{"compound": "Ca4Se3S", "space_group": "Pm-3m", "method": "r²SCAN+rVV10", "shear elastic modulus [GPa]": 39, "Young's modulus E [GPa]": 95}
{"compound": "Ca2Cu6P5", "space_group": "I4/mmm, no. 139", "system": "(107) surface plane", "method": "DFT-r2SCAN", "workfunction [eV]": 4.17}
{"compound": "Ti3Al7", "space_group": "P-4m2", "system": "(115) surface", "method": "the study of adsorption in HSE06 (starting from r²SCAN's structures)", "H adsorption energy (HSE06) [eV]": -0.89, "N adsorption energy (HSE06) [eV]": -2.06, "HSE06 adsorption energy difference ΔE_H* − ΔE_N* [eV]": 1.17}
{"compound": "Hf2AsN2", "space_group": "C2/m, no. 12", "method": "HSEsol", "mean atomic volume [Å3/atom]": 17.1}
{"compound": "Hf4Pd7Zn4", "space_group": "P-43m", "method": "DFT-r2SCAN", "magnetic moment [Bohr magnetons per atom]": 0.00}
{"compound": "Ti2GaO", "space_group": "P6_3/mmc, no. 194", "system": "(10-12) surface plane", "method": "DFT-r2SCAN", "specific surface energy [J m⁻²]": 1.58}
{"compound": "Ra2MgWO6", "space_group": "Fm-3m, no. 225", "method": "DFT-HSE06", "theoretical bandgap [eV]": 4.36}
{"compound": "SrBiCuS3", "space_group": "Cmcm", "method": "DFT-HSE06", "theoretical bandgap [eV]": 2.35}
{"compound": "SrAg2GeS4", "space_group": "I222, no. 23", "method": "DFT-r2SCAN", "mean atomic volume [Å3/atom]": 22.6}
{"compound": "α-GaO(OH)", "space_group": "Pnma", "system": "(100) surface", "method": "DFT-r2SCAN", "r²SCAN adsorption energy E_ads of molecularly adsorbed H2 [eV]": -0.06}
{"compound": "GeSi2N4", "space_group": "I-42d, no. 122", "method": "DFT-r2SCAN", "magnetic moment [Bohr magnetons per atom]": 0.00}
{"compound": "K8Ba8IrNb7S32", "space_group": "Pm, no. 6", "method": "DFT-r2SCAN", "formation energy from the elements [eV atom⁻¹]": -1.60}
{"compound": "LiLaNi", "space_group": "Pnma", "method": "DFT-r2SCAN", "mean atomic volume [Å3/atom]": 20.5}
{"compound": "Zr5CSb3", "space_group": "P6_3/mcm, no. 193", "system": "(11-20) surface plane", "method": "DFT-PBEsol", "specific surface energy [J m⁻²]": 1.35}
{"compound": "Ti2BO", "space_group": "R-3m, no. 166", "system": "(0001) surface plane", "method": "DFT-r2SCAN", "specific surface energy [J m⁻²]": 1.97}
{"compound": "LaI2Cl", "space_group": "P2_1/m, no. 11", "method": "r²SCAN+rVV10", "formation energy from the elements [eV atom⁻¹]": -2.14}